DFT results

At the r2SCAN meta-GGA level, a neutral strontium-site vacancy in Sr₂RuAlO₆ [Fm3̄m] (40-atom supercell) (remark: not the ground state) shows a net spin moment of the cell of 10 μB and a largest spin moment on one atom of 1.670 μB.
At the LAK level, I substituting for S (site 1 of 2) in TaS2H [R3m] (1 in 14) (remark: doubtful: it includes the strain energy of another functional's geometry) shows a substitution energy of 2.45 eV.